{"compound": "IrAsS", "space_group": "Pca2_1", "system": "electron carriers", "method": "r²SCAN + spin-orbit coupling", "absolute Seebeck coefficient S(T = 900 K) at doping level N = 1e+18 cm⁻³ [μV/K]": -591, "absolute Seebeck coefficient S(T = 900 K) at doping level N = 1e+19 cm⁻³ [μV/K]": -394, "absolute Seebeck coefficient S(T = 900 K) at doping level N = 1e+20 cm⁻³ [μV/K]": -208, "absolute Seebeck coefficient S(T = 900 K) at doping level N = 1e+21 cm⁻³ [μV/K]": -108}
{"compound": "LiBeSb (lithium beryllium antimonide)", "space_group": "P6_3mc", "method": "r2SCAN meta-GGA", "low-frequency dielectric constant": 16.9}
{"compound": "CaLa2S4 (calcium lanthanum sulfide)", "space_group": "I-42d", "system": "T = 300 K", "method": "r2SCAN meta-GGA", "a-axis κph within one 100 nm crystallite [W/m·K]": 1.3, "intragrain lattice thermal conductivity along b for a grain size of 100 nm [W/m·K]": 1.3, "lattice thermal conductivity along the c axis within a single 100 nm grain [W/m·K]": 1.2}
{"compound": "TaOI2", "space_group": "C2/m", "method": "r²SCAN+rVV10 and r²SCAN", "Fröhlich coupling constant α for electrons": 1.79, "binding energy of the electron polaron [meV]": 68, "conduction-band polaron mass [m0]": 1.3, "Fröhlich polaron coupling constant for holes": 2.84, "polaronic binding energy of a hole [meV]": 126, "effective longitudinal optical phonon frequency [meV]": 39}